DFT results

HSE06 hybrid DFT gives Tl<sub>3</sub>Nd<sub>2</sub>PmSe<sub>6</sub> (C2/m) (remark: 4f levels left out) a computed E<sub>g</sub>^dir of 2.39 eV, a computed band gap including spin-orbit coupling of 1.62 eV and a computed direct gap E<sub>g</sub>,dir with spin-orbit coupling included of 2.21 eV.